* Ti₄Co₃IrBi₄ (P4̄3m, #215): evGW0@r2SCAN theoretical direct gap E_g,dir 1.318 eV, median optical transition energy 3.464 eV
* YPd₄Cu₂Ga (R3̄m, #166): PET-OMAD-S (machine-learned potential) volume per atom 15.0 Å³ per atom
* Sn₈GePb₇ (P4̄, #81): PET-OMat-S (machine-learned potential) volume per atom 38.9 Å³ per atom
* TiPtNi₂Ge₂ (P4mm, #99): r2SCAN meta-GGA bulk modulus B 177 GPa
* LiLa₂AuO₂Te₂ (P4̄m2, #115): DFT (PBEsol) enthalpy of formation -2.12 eV/atom
* ZrVNi₂Ge₄ (P4mm, #99): DFT (PBEsol) DOS within ~0.2 eV of E_F 0.766 states/eV per atom, spin polarisation near the Fermi level -5.13 %, largest single-site spin moment (m_max) 0.248 μB
* TlGa₂ (I4/mmm, #139): HSE06 hybrid DFT (remark: doubtful: it relaxed to a cell whose proportions differ from the given one's by over 8%) volume per atom 22.8 Å³ per atom
* InGa₅P₂Sb₄ (P3m1, #156), +1.5% biaxial strain in the (0001) plane: r2SCAN50 (remark: doubtful) theoretical bandgap energy 0.73 eV